Computed values

r²SCAN predicts that monoclinic Ba3Sr6Ag (space group P21/m) has a states at the Fermi level of 0.79 per eV per atom.

r2SCAN+rVV10 gives Ca4BiNSe (space group Cmcm) an energy above hull of 92 meV/atom, a cohesive energy of 4.17 eV/atom, a density of 4.41 g/cm³ and a formation energy with spin-orbit coupling of -1.460 eV/atom.

HSE06 predicts that Mg3CrTa3N8 (space group R-3m) has a theoretical band gap of 1.44 eV.

r²SCAN predicts that cubic Cm2Tc2O7 (space group Fd-3m) has a distance to the next valence band of its spin of 0.00 eV.